r²SCAN run on tetragonal gallium phosphate (GaPO4) [I-4, #82] finished: elastic shear modulus = 20 GPa, modulus of elasticity = 48 GPa
r2SCAN+U run on AlMoO4 [Cmmm] finished: elastic shear modulus = 129.7 GPa
PBE run on hexagonal Rh2SF [P-6m2, #187] finished: elastic shear modulus = 36 GPa, modulus of elasticity = 97 GPa
r2SCAN+rVV10 run on orthorhombic TlBiCdTe3 [Cmcm, #63] finished: elastic shear modulus = 14 GPa, modulus of elasticity = 35 GPa
r2SCAN+rVV10 run on trigonal CsPTeO6 [P312, #149] finished: elastic shear modulus = 36 GPa, modulus of elasticity = 92 GPa
r2SCAN+rVV10 run on Cs2LiGaF6 [P-3m1] finished: elastic shear modulus = 15 GPa, modulus of elasticity = 40 GPa
r²SCAN run on monoclinic ordered Zr0.5Ti0.5Te2 [P2/m, #10] finished: elastic shear modulus = 14.9 GPa, modulus of elasticity = 36 GPa
r²SCAN run on hexagonal PtIn [P6/mmm, #191] finished: elastic shear modulus = 62.9 GPa, modulus of elasticity = 164 GPa
r²SCAN run on Fe2VSi [Fm-3m] finished: elastic shear modulus = 131.3 GPa, modulus of elasticity = 326 GPa
r²SCAN run on FePS [P21/c] finished: elastic shear modulus = 141.5 GPa, modulus of elasticity = 329 GPa
r²SCAN run on trigonal YAl4C4 [P-3m1, #164] finished: elastic shear modulus = 97 GPa, modulus of elasticity = 243 GPa
r²SCAN run on tetragonal Ca3UN4 [I4/mmm, #139] finished: elastic shear modulus = 80 GPa, modulus of elasticity = 199 GPa